ordered CrSe$_{0.5}$Te$_{0.5}$ in Pmn2$_{1}$, +2.4% uniaxial strain parallel to [100]; DFT-LDA; magnetization M 0.00 μB/atom
GaS, isolated sheet; r2SCAN meta-GGA; electron effective mass 0.51 m_e
Hf$_{3}$VCN$_{3}$ in I4mm; MACE-MPA-0 (machine-learned potential) (remark: without LO-TO splitting); highest-frequency Γ mode without LO–TO splitting 556 cm-1
rhombohedral Sb in R-3m, -1.5% biaxial strain in the (0001) plane; revPBE+D3(BJ) (remark: doubtful); electronic DOS in a window of about ±0.2 eV centered on the Fermi energy 0.159 states/eV per atom